{"compound": "ZrNbCo2", "space_group": "P21/m", "system": "(100) surface, ending in ZrNb over 2 Co", "method": "r2SCAN", "surface energy [J m-2]": 1.82}